We ran hybrid DFT (HSE06) on Rb2SrZnBi2 (R-3m, rhombohedral) and found that its V/N is 41.5 Å³/atom.